When Sc substituting for Y in CrB-type YSi (Cmcm) (1 in 16) is calculated with vdW-DF3-opt2, the DOS within ~0.4 eV of EF is 0.542 states/eV per atom.
When ZnAg5Nb2S8 (P1) (closely spaced impurity pair) is calculated with r²SCAN, the cell spin magnetic moment is 2 μ_B, the largest atomic spin magnetic moment is 0.500 μ_B and the defect–defect interaction energy (negative if attractive) is 0.108 eV.
When the (1 0 0) facet of Zr2Ni2In (Cmmm) (7.8 Å thin film) is calculated with r²SCAN, the ⟨dNN⟩ is 2.532 Å, the height difference between the highest and lowest nuclei in the film is 5.887 Å and the minimum distance between any two atoms is 2.427 Å.
When the (11-20) facet of YAuO2 (R-3m) (12.4 Å thin film) is calculated with HISS, the valence band maximum below the vacuum level is 5.32 eV.
When the (11-20) facet of ordered Ba0.5Sr0.25Ca0.25 (R3m) (4.2 Å thin film) is calculated with HSE06, the calculated band gap is 0.00 eV.
When the (1 0 1) facet of Y5RhPd4 (P4/mmm) (10.1 Å thin film) is calculated with HSE06 (remark: doubtful: it includes the strain energy of another functional's geometry), the surface energy per unit area is 1.37 J m⁻².
When Hg8SeS3Te4 (C2) is calculated with Stillinger-Weber (force field), the polycrystalline shear wave velocity is 1.444 km s⁻¹ and the ΘD (elastic) is 156.5 K.
When the (11-20) facet of InGaNAs (R3m) (7.4 Å thin film) is calculated with r²SCAN+D3(BJ), the E_vac − E_CBM is 4.47 eV.
When a neutral Li vacancy in a sheet of LiZnCl3 (40-atom cell) is calculated with HSE06 (remark: doubtful), the E_vac − E_CBM is 8.30 eV.
We ran HSE06 on Sn2BiSbTe5 (Cm) and found that its calculated band gap is 0.00 eV.
We ran GGA-PBEsol on the (10-10) facet of BaRh2In (R-3m) (4.0 Å thin film) and found that its work function Φ is 3.19 eV.
We ran r²SCAN+SOC on Ru-site Au in Nb6RuIn (Pm-3) (1-in-4 replacement) and found that its DOS within ~0.4 eV of EF is 0.856 states/eV per atom.
We ran AM05 on a neutral Ba vacancy in BaAlGe (P-6m2) (24-atom cell, from the pure elements) (remark: doubtful: it includes the strain energy of another functional's geometry) and found that its energy of formation is 2.78 eV.
When the (110) surface of Co4AgAl5 (P4/mmm) (8.0 Å film) is calculated with r²SCAN, the DOS within ~0.2 eV of EF is 0.557 states/eV per atom.
We ran r²SCAN on Co-site Ir in CoPt7 (Fm-3m) (1-in-4 replacement) and found that its a is 7.832 Å, its avg. dopant–NN distance (12 neighbors) is 2.784 Å and its relative change in mean atomic volume is 0.468 %.
We ran HSE06 on MnNiS4 (C2/m) and found that its calculated band gap is 0.00 eV.
We ran B3LYP on Cl substituting for F in NiS6F2 (C2/m) (1 in 8) and found that its calculated maximum bandgap in the neighbourhood of the Fermi energy is 2.903 eV and its calculated energy gap between occupied and unoccupied states is 2.903 eV.
We ran GGA-PBEsol on neutral Ga on the Zn site in Sc3ZnGa2 (P4/mmm) (24-atom cell, μi = μi(pure element)) and found that its energy of formation is -0.53 eV.
We ran r²SCAN+rVV10 on ZnInAsTe (R3m) and found that its directionally averaged hole effective mass (harmonic mean) is 0.402 m_0.
We ran r²SCAN on the (1 1 0) facet of ordered NaCl0.8Br0.2 (C2/m) (11.4 Å thin film) and found that its surface energy per unit area is 0.44 J m⁻².
When MgGaAlSeS2Te (P1) is calculated with PET-OMat-S (machine-learned potential), the formation energy is -0.86 eV atom⁻¹.
When RuPdAs (F-43m) is calculated with r²SCAN, the volume is 15.8 Å3/atom.
When the (10-10) facet of AmCl3 (P6_3/m) (12.7 Å thin film) is calculated with PBEsol+SOC, the surface energy per unit area is 0.12 J m⁻².
When Mg6Y3ScCo4 (Cm) is calculated with HSEsol+SOC, the calculated band gap is 0.00 eV.
We ran GGA-PBEsol on the (0 0 1) facet of Sr2SiF8 (C2/m) (4.4 Å thin film) and found that its E_vac − E_CBM is 1.55 eV.
When Rh substituting for Zr in c-Zr3N4 (I-43d) (1 in 12) is calculated with PBEsol+DMFT, the maximum long-time d-shell magnetic moment in the paramagnetic phase is 0.129 μ_B and the maximum equal-time d-shell moment is 1.259 μ_B.
We ran r²SCAN on a neutral Ca-site vacancy (8-fold site) in Ca3Ga3Si (P-1) (periodic cell with 28 atoms) and found that its DOS within ~0.4 eV of EF is 0.452 states/eV per atom.
We ran PET-MAD-S 1.6 (machine-learned potential) on P-site Pb in NaInP (C2/m) (1-in-12 replacement) and found that its substitution energy E_sub is 1.22 eV.
We ran HISS on α-CuI2O6 (remark: doubtful) and found that its calculated maximum bandgap in the neighbourhood of the Fermi energy is 4.542 eV.
When the (110) surface of PtZnIn (F-43m) (4.3 Å film) is calculated with HSE12s+SOC, the DOS within ~0.2 eV of EF is 0.300 states/eV per atom.
When the (1 1 0) facet of Ag3Al7 (C2/m) (5.8 Å thin film) is calculated with GGA-PBEsol, the work function Φ is 4.12 eV.
When a neutral Y-site vacancy (site 2 of 2) in Y3Sc4N7 (R-3m) (42-atom cell, μi = μi(pure element)) is calculated with PET-OMat-S+D3(BJ) (machine-learned potential), the energy of formation is 8.74 eV.